- tetragonal Zr₄CoPd (space group P4/mcc): r²SCAN ρλ figure of merit along the worst transport axis 20.0 ×10⁻¹⁶ Ω m²
- tetragonal La₄Rh₂Au (space group I4̄2d): r²SCAN σ_abs/V for a small spherical nanoparticle in water at λ = 400–700 nm 15 μm²/μm³, σ_abs/V for a small spherical nanoparticle in water at λ = 700–1350 nm 5.3 μm²/μm³
- monoclinic CsPbAcSe₃ (space group P2₁/m): r²SCAN+rVV10 E_f -1.53 eV per atom
- rhombohedral TmCd₂SbO₆ (space group R3): r²SCAN splitting of the top two valence bands 0.00 eV